Computed values

Formula & Symmetry & System & Theory & Remark & VBM depth below vacuum [eV] & experimental value \\
\hline
monoclinic gallium(III) oxide(100) surface & - & 17.9 Å film & HSE06@PBE & - & 8.39 & - \\
rhombohedral In2SeS & R3m & 2D slab, 1 layer & PBE+D3(BJ) & doubtful & 6.31 & - \\
LiSbSe2 & P21/m & (010) surface, 17.2 Å film & rev-vdW-DF2 & - & 5.09 & - \\
tetragonal bismuth oxyselenide(101) surface & I4/mmm & 11.2 Å film & PBE+D4 & - & 4.64 & Bi2O2Se (I4/mmm): ionisation energy = 5.1 eV (n-type, valence band level) \\
SrIn2As2 & P63/mmc & (11-20) surface, 8.6 Å film & PBEsol & - & 3.65 & - \\
InSb & - & (110) film, about 9 Å thick, with As for the outermost Sb & HSE06@PBE & - & 4.96 & - \\
alpha-quartz germania(0001) surface & - & 11.4 Å film & PBEsol & - & 8.30 & - \\
Ba3ZnP2S & P4/mmm & (110) surface, 9.9 Å film & HSE06@PBE & - & 3.80 & - \\
monoclinic BaGa2As2(010) surface & P21/c & 9.9 Å film & HSE06@PBE & - & 3.69 & - \\
beta-GaS & P63/mmc & sheet, 3 layers & HSE06@PBE & - & 6.26 & GaS (P63/mmc): ionisation energy = 6.5 eV \\
cubic GeTe & Fm-3m & (100) surface, 6.0 Å film & rVV10 & doubtful: the cells may differ in a second way, such as a distortion that only some of them made, so their differences needn't come from the stated change & 4.11 & - \\
SnGe2O6 & C2/c & (001) surface, 5.3 Å film & PBE & - & 6.86 & - \\